amorphous 5:1:3 indium-gallium-zinc oxide, O atom (bonded to 3 In and 1 Zn; 3.47 Å from the defect) at interstitial H (charge +1; as a hydroxyl; nearest metals Zn at 2.4 Å, In at 2.7 Å, In at 2.9 Å, In at 2.9 Å and In at 2.9 Å) by r2SCAN (remark: such values missed their lab check; a learned potential made the glass; includes a lasting rearrangement of the glass) → oxygen-17 quadrupolar coupling C_Q -2.38 MHz, η (EFG) 0.79
clean Si(001)-(2×1) with its surface layer replaced by As, reaction Sb2(g) → Sb2* (adsorption of a growth species), 2.36 nm² slab cell by ωB97M-V//r2SCAN+rVV10 (remark: not checked against measurements; includes a rearrangement of the surface; its electronic state is in doubt) → adsorption energy E_ads (negative if bound) -2.58 eV
PdAl (space group P213, #198), Al vacancy by PBEsol (remark: the same calculation in r2SCAN missed its lab check on diffusion in compounds) → E_f,eff (300 °C, stoichiometric composition) 1.95 eV
non-crystalline Ta2O5 with 4.7 surface OH groups per square nanometer, reaction MoCl5 → MoCl4* + Cl* at a full inhibitor layer of ethanol (bound by EtOH + OH* → C2H5O* + H2O; 4.7 per nm²), less one molecule per cell,, lateral cell area: 1.27 nm² by optB88-vdW//r2SCAN+rVV10 (remark: not checked against measurements; one patch of a glass that a learned potential made; other bonds change too; the slab has a lower form) → ΔE_rxn (separated reactants → adsorbed products) -0.34 eV
pseudomorphic Nb film on Rh(110) by PBEsol (remark: the same calculation in r2SCAN+rVV10 missed its lab check on wetting) → energy change per atom on transferring metal from its unstrained bulk to monolayer 1 (negative when it wets) -0.64 eV, ΔE_f (ML 2) per atom vs. unstrained bulk metal 0.24 eV, ΔE_f (ML 3) per atom vs. unstrained bulk metal 0.22 eV, Δγ for the first monolayer, bulk-metal reference -1.01 J m-2, energy change per atom on swapping the first monolayer with the substrate's outermost layer -0.70 eV
non-polar orthorhombic (Pbcn) HfO2 with uncompensated vacancies on 1.56% of the O sites, stress-free, Hf32O63 cell by r2SCAN (remark: not checked against measurements) → energy difference from the polar Pca2_1 phase, E − E(Pca2_1) 39.0 meV per formula unit
lone iridium (Ir) atom on free-standing monolayer h-BN with an isolated B vacancy, lattice stretched 6% in both in-plane directions, at its adsorption site by r2SCAN+rVV10 (remark: this method missed its lab check) → perpendicular distance from the mid-plane of the sheet 0.73 Å
amorphous In-Zn oxide (In:Zn = 1:3), O atom (bonded to 1 In and 3 Zn; 2.70 Å from the defect) at interstitial H (charge -1; as a hydroxyl; nearest metals Zn at 2.4 Å, Zn at 2.5 Å, Zn at 2.6 Å, Zn at 2.6 Å and Zn at 2.7 Å) by HSE06 on r2SCAN geometries (remark: such values missed their lab check; a learned potential made the glass; it may ionize in a larger cell; metals trap two of the electrons, and in HSE06 such forms are almost never as stable as charge +1) → oxygen-17 quadrupolar coupling C_Q -1.70 MHz
fluorinated monoclinic ZrO2(001), with 7.5 bridging F per nm², recoil ejection of O from the surface, O atom 0.22 Å below the topmost atom, with 2 O-Zr bonds to the surface, recoil along the outward surface normal, 1.07 nm² cell, 0 K by r2SCAN molecular dynamics (remark: not checked against measurements) → est. post-escape outward K.E. of O (recoil energy 10.43 eV) 0.40 eV, est. post-escape outward K.E. of O (recoil energy 13.39 eV) 3.53 eV
polar orthorhombic (Pca21) HfO2, single-domain (111) epitaxial film at -2% in-plane biaxial strain, 1 ∥ long axis, 3 ∥ polarization defined relative to the fluorite phase by PBEsol (remark: not checked against measurements) → e33 -1.67 C m⁻², e31 -1.18 C m⁻², e32 -1.47 C m⁻², e15 -0.14 C m⁻², e24 0.73 C m⁻²
copper (space group Fm-3m, #225), free-standing 0.48 nm diameter [110] nanowire, 4 atoms in one repeat length by r2SCAN (remark: not checked against measurements) → energy per atom relative to the bulk crystal at 0 K 1.085 eV atom⁻¹, excess energy per unit nominal surface area at 0 K 1.83 J m-2
β-phase Si3N4(0001) with surface group densities of 6.0 nm⁻² (NH2) and 6.0 nm⁻² (NH), reaction N-H* + SiH2I2 → N-SiH2I* + HI (first ligand exchange), 1.50 nm² slab cell by ωB97M-V//r2SCAN+rVV10 (remark: not checked against measurements) → ΔE_ads before reaction (negative if bound) -0.69 eV, overall reaction energy, from separated reactants to separated products -0.23 eV, reaction energy from separated reactants to adsorbed products, before desorption -1.07 eV, product desorption energy 0.84 eV
KIn4 (space group I4/mmm), r2SCAN structure by PBEsol → ρλ along the a axis at constant λ 17.3 ×10⁻¹⁶ Ω m², resistivity–mean free path product for transport along c, constant-λ approximation 45.2 ×10⁻¹⁶ Ω m², ratio λ/⟨σ⟩ of mean free path to direction-averaged conductivity (constant λ) 21.8 ×10⁻¹⁶ Ω m²
3C-SiC (F-43m) with N on 3.12% of the C sites (1.5×10²¹ cm⁻³), periodic array of neutral dopants, at the undoped r2SCAN lattice, no spin-orbit coupling by HSE06 on r2SCAN geometries (remark: not checked against measurements) → penetration of the Fermi level into the conduction band of the impurity-free host with as many electrons in a uniform positive background 0.668 eV
the gas-phase dissociation tBuCOOH → (CH3)2CC(O)OH + CH3, parent molecule: pivalic acid by PBE0-D3(BJ)//ωB97X-D3(BJ) (remark: not checked against measurements) → dissociation energy at 0 K 3.12 eV
ZnInGaO4 (space group R3m), As on In's site, ordered model, charge +2, no free-carrier scattering, 1e20 defects/cm³, averaged over directions by PBEsol (partly with r2SCAN force constants) + T-matrix and Boltzmann transport (remark: the same calculation in r2SCAN missed its lab check on dopants that give free carriers; the defect's scattering is probably a little low; the real, disordered material conducts heat much less well) → phononic thermal conductivity k_ph at 200 K 32.8 W/(m·K), phononic thermal conductivity k_ph at 400 K 14.5 W/(m·K), phononic thermal conductivity k_ph at 600 K 9.30 W/(m·K)
PtBr3 (space group R-3) by r2SCAN+rVV10//rev-vdW-DF2 (remark: not checked against measurements) → harmonic formation free energy at 200 °C relative to solid Pt and gaseous Br2 at 1 bar -0.246 eV atom⁻¹, harmonic formation free energy at 300 °C relative to solid Pt and gaseous Br2 at 1 bar -0.186 eV atom⁻¹, harmonic formation free energy at 400 °C relative to solid Pt and gaseous Br2 at 1 bar -0.127 eV atom⁻¹
the fcc Cu(111) / C2/m Al8Mo3(010) junction, listed from the bottom up, matched at 16:1 surface cells, strained by up to 2.9%, each crystal's close-packed rows turned from the last one's by 1° by PBEsol (remark: the same calculation in r2SCAN missed its lab check; an idealized interface) → W_ad (Al8Mo3 on Cu) 3.17 J m-2
gaseous MoO(Me-amd)⁻, triplet, anion of: (N,N'-dimethylacetamidinato)oxomolybdenum by B2GP-PLYP-D3(BJ)//ωB97X-D3(BJ) (remark: a ground state's spin is unsure; spin-contaminated) → E_el(quintet) − E_el(triplet) 0.22 eV
Cl2/Ge(100)-(2×1)-H (one H bonded to each dimer atom), coverage 0.78 per nm², reacted: split into 2 × Cl (on Ge), 1 Cl-Cl bond opened by r2SCAN+rVV10 (remark: not checked against measurements; other products may be lower) → E_ads for reactive adsorption from the gas phase (negative if exothermic) -3.14 eV
Al on Zr's site in a stack of orthorhombic Hf0.5Zr0.5O2 between W(001) electrodes with 6.0 more O per nm², defect density 7.5×10¹³ cm⁻², site with O coordination number 7 in orthorhombic-phase Hf0.5Zr0.5O2, 8.1 Å from the outer plane of the electrode at interface 1 by HSE06 (remark: one site in one model; a hybrid's energy for a metal is a doubtful reference; not checked against measurements) → formation energy at the Fermi level of the electrode, with fcc Al and hcp Zr as reservoirs 2.32 eV
the aqueous cleavage of the Si-N bond of Si(NH2)2-NH in the ring Si(NH2)2NH(SiH2NH) (a cluster model of silicon nitride) by water (helped by H3PO4), 3 further explicit waters, etchant at 1 mol/L, associative path by ωB97M-V/SMD//B3LYP-D4 (remark: this method missed its lab check; the change with temperature is unreliable; probably overstates the barrier, as another protonated group would leave first; another path, with a much lower barrier, may be taken instead; ωB97M-V's Si-N barriers are far below those from measured etch rates) → ΔG‡ at 80 °C (maximum rise in G from the reactants or any prior minimum) 85.8 kJ/mol, log10 of the Eyring rate constant per bond (s⁻¹) at 80 °C and 1 M etchant 0.2, ΔG‡ at 160 °C (maximum rise in G from the reactants or any prior minimum) 86.2 kJ/mol, log10 of the Eyring rate constant per bond (s⁻¹) at 160 °C and 1 M etchant 2.6
In2O3 in the amorphous state, O atom (of a hydroxyl; neighbours In at 2.18 Å (which has 6 O), In at 2.18 Å (5 O), In at 2.57 Å (6 O); H at 0.970 Å; 0.97 Å from the defect) at interstitial H (charge +1; as a hydroxyl; nearest metals In at 2.6 Å, In at 2.6 Å, In at 2.8 Å, In at 2.8 Å and In at 3.5 Å) by r2SCAN with half a core hole (remark: such values missed their lab check; a learned potential made the glass) → O K-edge onset energy relative to that of the same atom in the defect-free cell 2.61 eV, change in oxygen K-edge X-ray absorption centroid energy from that of the same atom without the defect 1.23 eV
gas-phase reaction Ni(C5Me5)2 → Ni(C5Me5) + C5Me5 by ωB97M(2)//PBE0-D3(BJ) (remark: not checked against measurements; a ground state's spin is unsure) → enthalpy of bond dissociation at 298 K 383.9 kJ/mol
splitting of Ru(PF3)5* into co-products Ru(PF3)4* and PF3* on the (0001) face of ruthenium by harmonic transition-state theory on optB88-vdW//rev-vdW-DF2 (remark: the same calculation in rev-vdW-DF2 missed its lab check on barriers; the saddle is mainly another motion than the bond's breaking) → lg(k_fwd/s⁻¹) at 200 °C 7.1, lg(k_fwd/s⁻¹) at 300 °C 7.8, lg(k_fwd/s⁻¹) at 400 °C 8.3, log₁₀(k_−1/s⁻¹), reverse step, per site with θ = 1 for each reacting adsorbate, T = 300 °C -15.0, common logarithm of the reaction probability per molecule striking the surface from the gas at 300 °C -4.1
a-SiO2, surface OH number density = 4.1 per nm², etch step (*O)3Si(OH) + HCl(g) → (*O)2SiCl(OH) + *OH (HCl breaking the Si-O back bond), at one SiO₄ unit with initial-state Si–O distances of 1.59, 1.61, 1.64 and 1.65 Å, lateral cell area 1.45 nm² by transition-state theory on RPBE//r2SCAN+rVV10 (remark: r2SCAN+rVV10 missed its lab check on barriers; one patch of a glass that a learned potential made; one site of one small amorphous model; the surface is metastable, as it has a lower form) → log10 of the rate in s⁻¹ at which a free site reacts over the barrier with the gas at 1 Torr, 25 °C -19.7, log10 of the rate in s⁻¹ at which a free site reacts over the barrier with the gas at 1 Torr, 250 °C -10.4, log10 of the rate in s⁻¹ at which a free site reacts over the barrier with the gas at 1 Torr, 600 °C -5.4, log10 of the rate constant (s⁻¹) from the adsorbed state at 25 °C -12.0
bare TiN(100), tricarbonyl(trimethylenemethane)ruthenium adsorbed on a full inhibitor layer of pyrrole (bound by pyrrole → C4H4N* + ½ H2; 3.9 per nm²), 1.78 nm² cell, gas at 10 Pa by transition-state theory on rev-vdW-DF2//r2SCAN+rVV10 (remark: not checked against measurements; its electronic state is in doubt; with estimated vibrations) → log10 of the equilibrium site occupancy (fraction of sites) by the intact molecule at 250 °C, neglecting reactions -7.3
Ga2O3 in the amorphous state, O atom (bonded to 3 Ga; 2.55 Å from the defect) at an O vacancy holding one H (charge -1; as H on metal; the missing O was bonded to 3 Ga; nearest metals Ga at 1.5 Å, Ga at 1.7 Å, Ga at 2.2 Å, Ga at 2.9 Å and Ga at 3.4 Å) by HSE06 on r2SCAN geometries (remark: such values missed their lab check; a learned potential made the glass; metals trap two of the electrons, and in HSE06 such forms are almost never as stable as charge +1; includes a lasting rearrangement of the glass) → oxygen-17 quadrupolar coupling C_Q 6.33 MHz
the gas-phase reaction Sn(NMe2) → Sn + NMe2 by a collision-limit estimate on PBE0-D3(BJ) (remark: not checked against measurements; spin-orbit coupling is treated only roughly) → maximum possible log10 k∞ at 200 °C, k∞ in s⁻¹ -8.8, maximum possible log10 k∞ at 300 °C, k∞ in s⁻¹ -4.5, maximum possible log10 k∞ at 400 °C, k∞ in s⁻¹ -1.4
the Σ5 (790)/(11 -3 0)[001] asymmetric tilt grain boundary in bcc W by r2SCAN (remark: not checked against measurements) → W_sep (work of separation) 5.01 J m-2
4H-SiC(000-1) with all other sites capped by H, reaction BH2* → BH* + H* (decomposition of an adsorbed fragment; the group's H moves to a surface C atom that is two bonds from its site) at two neighbouring top atoms (C-BH2 and bare C), 0.98 nm² slab cell by ωB97M-V//r2SCAN+rVV10 with a CCSD(T) cluster correction (remark: r2SCAN+rVV10 missed its lab check on barriers) → E_a 1.26 eV, energy barrier of the reverse step 1.33 eV
(001)-oriented polar orthorhombic HfO2 film (space group Pca2_1) between two short-circuited RhAl(110) electrodes, single-domain slab with 8 cation planes, RhAl in the CsCl structure strained to fit it, atomically abrupt interfaces, polarization measured from the cubic fluorite structure by r2SCAN+rVV10 (remark: not checked against measurements) → E_z in the film (+z along the out-of-plane polarization) 2.2 MV/cm